Simulation summary

formula; space group; case; functional; result
La2Tm3Ru2; C2/c; (111) surface; PBEsol; surface energy 1.08 J/m2
Al4Ce; Imma, #74; -; r²SCAN; B0 72 GPa